| formula | system | method | remark | result |
|---|---|---|---|---|
| amorphous 2:3:1 indium-gallium-zinc oxide | O atom (bonded to 3 Ga; 3.45 Å from the defect) at interstitial H (charge -1; as a hydroxyl; nearest metals Ga at 2.4 Å, Ga at 2.5 Å, In at 2.6 Å, Ga at 2.7 Å and In at 2.9 Å) | HSE06 on r2SCAN geometries | such values missed their lab check; a learned potential made the glass; it may ionize in a larger cell; metals trap two of the electrons, and in HSE06 such forms are almost never as stable as charge +1 | quadrupole coupling C_Q of ¹⁷O 4.40 MHz |
| amorphous 1:1:4 indium-gallium-zinc oxide | O atom (bonded to 1 In, 1 Ga and 2 Zn; 2.84 Å from the defect) at interstitial H (charge +1; as a hydroxyl; nearest metals Zn at 2.4 Å, Zn at 2.4 Å, Zn at 2.4 Å, Zn at 2.6 Å and In at 2.7 Å) | LAK on r2SCAN geometries | such values missed their lab check; a learned potential made the glass; includes a lasting rearrangement of the glass | quadrupole coupling C_Q of ¹⁷O 1.88 MHz |
| amorphous In-Ga oxide (In:Ga = 1:1) | O atom (bonded to 1 In and 2 Ga at 1.90 to 2.30 Å), defect-free, quenched sample 8 | LAK on r2SCAN geometries | such values missed their lab check; a learned potential made the glass | quadrupole coupling C_Q of ¹⁷O 4.96 MHz |
| amorphous 1:1:2 indium-gallium-zinc oxide | O atom (bonded to 1 In, 1 Ga and 1 Zn at 1.88 to 2.14 Å), quenched structure 8, no defects | r2SCAN with semicore states | such values missed their lab check; a learned potential made the glass | quadrupole coupling C_Q of ¹⁷O 3.46 MHz |
| amorphous GaZnO_x (Ga/Zn = 1/2) | O atom (neighbours Ga at 1.82 Å (which has 4 O), Zn at 1.91 Å (5 O), Zn at 1.91 Å (4 O); 3.08 Å from the defect) at an O vacancy holding two H (charge 0; as two H on metals; the missing O was bonded to 1 Ga and 3 Zn; nearest metals Zn at 2.0 Å, Ga at 2.2 Å, Zn at 2.3 Å, Zn at 2.3 Å and Ga at 3.3 Å) | HSE06 on r2SCAN geometries | such values missed their lab check; a learned potential made the glass | quadrupole coupling C_Q of ¹⁷O 4.50 MHz; field-gradient asymmetry η 0.72 |
| amorphous 2:1:3 indium-gallium-zinc oxide | O atom (of a hydroxyl; neighbours Zn at 1.98 Å (which has 4 O), In at 2.17 Å (6 O), Zn at 2.19 Å (5 O); H at 1.013 Å; 1.01 Å from the defect) at interstitial H (charge +1; as a hydroxyl; nearest metals Zn at 2.4 Å, Zn at 2.5 Å, In at 2.5 Å, Ga at 2.7 Å and In at 2.7 Å) | DFT-r2SCAN | such values missed their lab check; a learned potential made the glass; includes a lasting rearrangement of the glass | quadrupole coupling C_Q of ¹⁷O 4.66 MHz; field-gradient asymmetry η 0.15 |
| amorphous InGaO_x (In/Ga = 2/1) | O atom (bonded to 3 In at 2.05 to 2.13 Å), quenched structure 4, no defects | LAK on r2SCAN geometries | such values missed their lab check; a learned potential made the glass | quadrupole coupling C_Q of ¹⁷O 4.60 MHz |
| amorphous 4:1:1 indium-gallium-zinc oxide | O atom (bonded to 3 In and 1 Ga; 3.56 Å from the defect) at interstitial H (charge +1; as a hydroxyl; nearest metals In at 2.5 Å, In at 2.5 Å, In at 2.8 Å, In at 3.0 Å and In at 3.3 Å) | DFT-r2SCAN | such values missed their lab check; a learned potential made the glass | quadrupole coupling C_Q of ¹⁷O -2.82 MHz; field-gradient asymmetry η 0.47 |
| amorphous InZnO_x (In/Zn = 2/1) | O atom (bonded to 3 In and 1 Zn at 2.01 to 2.25 Å), quenched structure 7, no defects | r2SCAN with semicore states | such values missed their lab check; a learned potential made the glass | quadrupole coupling C_Q of ¹⁷O 2.54 MHz |
| amorphous 3:2:1 indium-gallium-zinc oxide | O atom (bonded to 1 In, 2 Ga and 1 Zn; 2.28 Å from the defect) at an O vacancy holding one H (charge +1; as H on metal; the missing O was bonded to 1 In, 2 Ga and 1 Zn; nearest metals Ga at 1.8 Å, In at 2.0 Å, Ga at 2.6 Å, Zn at 3.1 Å and Ga at 3.2 Å) | LAK on r2SCAN geometries | such values missed their lab check; a learned potential made the glass | quadrupole coupling C_Q of ¹⁷O 1.98 MHz |
| amorphous 4:2:3 indium-gallium-zinc oxide | O atom (bonded to 1 In, 1 Ga and 2 Zn; 2.97 Å from the defect) at an O vacancy (charge 0; the missing O was bonded to 1 In, 1 Ga and 1 Zn; nearest metals Ga at 1.7 Å, Zn at 1.9 Å, In at 2.4 Å, Zn at 3.0 Å and Zn at 3.5 Å) | HSE06 on r2SCAN geometries | such values missed their lab check; a learned potential made the glass | quadrupole coupling C_Q of ¹⁷O 3.08 MHz |
| amorphous 1:3:2 indium-gallium-zinc oxide | O atom (bonded to 1 In and 2 Ga; 3.92 Å from the defect) (the higher in coupling of 2 such) at interstitial H (charge +1; as a hydroxyl; nearest metals Ga at 2.4 Å, Ga at 2.5 Å, Ga at 2.5 Å, Zn at 2.6 Å and In at 3.1 Å) | HSE06 on r2SCAN geometries | such values missed their lab check; a learned potential made the glass | quadrupole coupling C_Q of ¹⁷O 6.16 MHz |
| amorphous 1:2:1 indium-gallium-zinc oxide | O atom (bonded to 2 Ga and 1 Zn; 3.34 Å from the defect) at an O vacancy (charge 0; the missing O was bonded to 2 In and 1 Ga; nearest metals Zn at 1.5 Å, Ga at 1.8 Å, In at 2.2 Å, In at 2.4 Å and In at 3.7 Å) | HSE06 on r2SCAN geometries | such values missed their lab check; a learned potential made the glass | quadrupole coupling C_Q of ¹⁷O 5.11 MHz |
| amorphous 1:4:1 indium-gallium-zinc oxide | O atom (bonded to 1 In and 2 Ga; 2.47 Å from the defect) at an O vacancy holding one H (charge +1; as H on metal; the missing O was bonded to 1 In and 3 Ga; nearest metals Ga at 1.9 Å, Ga at 2.1 Å, Ga at 2.5 Å, In at 2.5 Å and Ga at 3.2 Å) | LAK on r2SCAN geometries | such values missed their lab check; a learned potential made the glass | quadrupole coupling C_Q of ¹⁷O 5.28 MHz |
| amorphous InGaO_x (In/Ga = 1/5) | O atom (bonded to 1 In and 2 Ga; 3.13 Å from the defect) at an O vacancy holding two H (charge 0; as two H on metals; the missing O was bonded to 1 In and 2 Ga; nearest metals Ga at 1.6 Å, Ga at 2.1 Å, In at 2.4 Å, Ga at 3.2 Å and Ga at 3.6 Å) | DFT-r2SCAN | such values missed their lab check; a learned potential made the glass | quadrupole coupling C_Q of ¹⁷O 4.39 MHz; field-gradient asymmetry η 0.83 |
| amorphous In2O3 | O atom (bonded to 3 In; 3.18 Å from the defect) at an O vacancy (charge 0; the missing O was bonded to 4 In; nearest metals In at 1.8 Å, In at 1.9 Å, In at 2.2 Å, In at 2.9 Å and In at 3.5 Å) | DFT-r2SCAN | such values missed their lab check; a learned potential made the glass; it may ionize in a larger cell | quadrupole coupling C_Q of ¹⁷O 5.44 MHz; field-gradient asymmetry η 0.15 |
| amorphous 5:1:6 indium-gallium-zinc oxide | O atom (bonded to 4 Zn at 1.91 to 2.00 Å), quenched structure 7, no defects | r2SCAN with semicore states | such values missed their lab check; a learned potential made the glass | quadrupole coupling C_Q of ¹⁷O -2.06 MHz |
| amorphous GaZnO_x (Ga/Zn = 2/1) | O atom (bonded to 2 Ga; 3.42 Å from the defect) at an O vacancy with one H 2.2 Å away (charge -1; as H on metal; the missing O was bonded to 2 Ga and 1 Zn; the metals nearest to the vacant site are Ga at 1.2 Å, Zn at 1.9 Å, Ga at 2.4 Å, Ga at 2.7 Å and Zn at 3.1 Å) | DFT-r2SCAN | such values missed their lab check; a learned potential made the glass; metals trap two of the electrons | quadrupole coupling C_Q of ¹⁷O 4.72 MHz; field-gradient asymmetry η 0.78 |
| amorphous InZnO_x (In/Zn = 1/3) | O atom (bonded to 1 In and 3 Zn; 2.28 Å from the defect) at an O vacancy (charge +2; the missing O was bonded to 4 Zn; nearest metals Zn at 1.5 Å, Zn at 1.9 Å, Zn at 2.8 Å, Zn at 2.9 Å and Zn at 3.0 Å) | HSE06 on r2SCAN geometries | such values missed their lab check; a learned potential made the glass; includes a lasting rearrangement of the glass; the sign means little, as η is near 1 | quadrupole coupling C_Q of ¹⁷O 3.67 MHz |
| amorphous InZnO_x (In/Zn = 1/1) | O atom (bonded to 1 In and 3 Zn; 2.94 Å from the defect) at an O vacancy holding one H (charge -1; as H on metal; the missing O was bonded to 3 In; nearest metals In at 2.1 Å, In at 2.2 Å, In at 2.3 Å, Zn at 3.1 Å and Zn at 3.2 Å) | DFT-r2SCAN | such values missed their lab check; a learned potential made the glass; it may ionize in a larger cell; metals trap two of the electrons, and in HSE06 such forms are almost never as stable as charge +1; the sign means little, as η is near 1 | quadrupole coupling C_Q of ¹⁷O 1.56 MHz; field-gradient asymmetry η 0.90 |
| amorphous InZnO_x (In/Zn = 1/2) | O atom (bonded to 2 In and 2 Zn; 2.51 Å from the defect) at interstitial H (charge +1; as a hydroxyl; nearest metals Zn at 2.3 Å, Zn at 2.5 Å, In at 2.7 Å, In at 2.7 Å and In at 2.7 Å) | LAK on r2SCAN geometries | such values missed their lab check; a learned potential made the glass | quadrupole coupling C_Q of ¹⁷O -2.36 MHz |
| amorphous In-Zn oxide (In:Zn = 5:1) | O atom (bonded to 4 In; 1.98 Å from the defect) at an O vacancy holding one H (charge -1; as H on metal; the missing O was bonded to 3 In; nearest metals In at 1.7 Å, In at 2.0 Å, In at 2.3 Å, In at 2.9 Å and Zn at 3.4 Å) | LAK on r2SCAN geometries | such values missed their lab check; a learned potential made the glass; the structure isn't a minimum in HSE06; it may ionize in a larger cell; metals trap two of the electrons, and in HSE06 such forms are almost never as stable as charge +1 | quadrupole coupling C_Q of ¹⁷O -1.71 MHz |
| amorphous 10:1:1 indium-gallium-zinc oxide | O atom (bonded to 4 In at 2.10 to 2.29 Å), quenched structure 7, no defects | LAK on r2SCAN geometries | such values missed their lab check; a learned potential made the glass | quadrupole coupling C_Q of ¹⁷O 1.51 MHz |
| amorphous In-Ga oxide (In:Ga = 1:2) | O atom (bonded to 1 In and 2 Ga at 1.82 to 2.22 Å), defect-free, quenched sample 6 | LAK on r2SCAN geometries | such values missed their lab check; a learned potential made the glass | quadrupole coupling C_Q of ¹⁷O 4.64 MHz |